Simulation summary

Ag₂ZrBr₆ in P3̄1m
functional: r2SCAN+rVV10
heat of formation: -1.05 eV atom⁻¹

LiRh2B2 in I41/amd
functional: r²SCAN
heat of formation: -0.27 eV atom⁻¹

LaRuSn in P4/nmm
functional: PBEsol
heat of formation: -0.52 eV atom⁻¹

Li₂PdF₆ in P3̄1m
functional: r2SCAN+rVV10
heat of formation: -2.31 eV atom⁻¹

cesium dibromochloride in R3m
functional: r2SCAN+rVV10
heat of formation: -1.21 eV atom⁻¹

ZrRh in Pnma
functional: r²SCAN
heat of formation: -0.87 eV atom⁻¹

PdZnBi in F4̄3m
functional: PBEsol
heat of formation: -0.22 eV atom⁻¹

SrMgPd in P4/nmm
functional: r²SCAN
heat of formation: -0.53 eV atom⁻¹